We ran DFT-HSE06 on MgLu2TiO6 (R-3, #148) and found that its theoretical Eg is 5.11 eV.

We ran DFT-HSE06 on neutral H_{i} in Rb2PdSSe (Cmc2_1, #36) (30 atoms/cell) (remark: doubtful: a hybrid seldom loses a moment, so this one has probably kept a false state from its start) and found that its theoretical widest DOS gap near the Fermi level EF is 1.624 eV, its theoretical energy gap between occupied and unoccupied states is 0.000 eV, its total spin magnetic moment of the cell is 0.000 μ_B and its maximum site-projected spin moment is 0.000 μ_B.

We ran SevenNet-0+D3(BJ) (machine-learned potential) on PbZrF6 (Fm-3m, #225) and found that its cell volume per atom is 22.5 Å^3/atom.

We ran DFT-HSE06 on the La5NiTe2(010) surface (Pbam, #55) (thickness t = 18.8 Å) and found that its electron work function is 2.78 eV.